melt-quenched amorphous InGaZnO₄ (quench rate 270 K/ps), O atom (neighbours Zn at 2.05 Å (which has 4 O), In at 2.13 Å (5 O), In at 2.14 Å (5 O), In at 2.24 Å (5 O)), defect-free, melt-quenched sample 8, broadened by 1 eV, energy scale aligned to the experimental peak of ZnO by r²SCAN with a full core hole (remark: not checked against measurements; a learned potential made the glass) → O K-edge absorption cross section at the 1st of 3 peaks 1.25 Mb, absolute height of the 2nd of 3 peaks in the oxygen K-edge absorption spectrum 0.71 Mb, σ_peak (O K-edge XAS, peak 3 of 3) 0.50 Mb
amorphous indium gallium oxide with an atomic In:Ga ratio of 1:5, O atom (neighbours Ga at 1.83 Å (which has 4 O), Ga at 1.84 Å (4 O), In at 2.19 Å (6 O)), defect-free, melt-quenched sample 6, broadened by 1 eV, energy scale aligned to the experimental peak of ZnO by r²SCAN with half a core hole (remark: not checked against measurements; a learned potential made the glass) → O K-edge absorption cross section at the 1st of 2 peaks 1.17 Mb, absolute height of the 2nd of 2 peaks in the oxygen K-edge absorption spectrum 0.43 Mb